Calculated properties

1. CoNiSb6 (No. 12), (001) plane strained biaxially by +1%: PBEsol (remark: doubtful) density of states within about 0.4 eV of the Fermi energy 0.408 states/eV per atom
2. NbGaP (P-62m): MACE-MPA-0 (machine-learned potential) formation energy -0.4 eV per atom
3. cubic AlSb, uniaxially strained by -1.5% along [001]: PBEsol E_strained − E_unstrained 1.089 meV atom⁻¹, uniaxial stress (+ tensile, − compressive) -0.797 GPa
4. Al2PAs (No. 115): PBEsol transverse elastic wave velocity in the polycrystal 3.722 km/s, Debye temperature from elastic wave velocities 442.6 K
5. LiRh2As (Fm-3m): PET-OMat-S (machine-learned potential) lowest ω_opt(Γ) (< 0 if imaginary) 170.7 cm^-1
6. Ga4Al3As6Sb (No. 119): PBEsol average volume per atom 24 Å³/atom
7. Ni3Cu3Sn2 (R3m), at 20 GPa: PBEsol volume change -9.293 %
8. VCo2NiSi2 (No. 11): PBEsol average volume per atom 11 Å³/atom
9. CrN (No. 139): PBE theoretical band gap 0.0 eV
10. Ga2TeS (No. 166): revTPSS theoretical band gap 0.0 eV
11. Sc2In2AlN5 (No. 107), uniaxially strained by +2.4% along [001]: PET-OMat-S (machine-learned potential) E_strained − E_unstrained 3.285 meV atom⁻¹, uniaxial stress (+ tensile, − compressive) 3.462 GPa
12. YSc6InN8 (No. 25): PBE a 3.249 Å, lattice constant b 4.608 Å, c-axis length 12.98 Å, density 5.004 g/cm^3, ⟨dNN⟩ 2.256 Å